Simulation summary

rVV10 predicts that CN₂OS₂ (space group P2₁2₁2₁, orthorhombic) (at 4 GPa) has a calculated band gap of 1.85 eV.
r2SCAN predicts that PtCd₂In (space group P4/mmm, tetragonal) has a calculated band gap of 0.00 eV.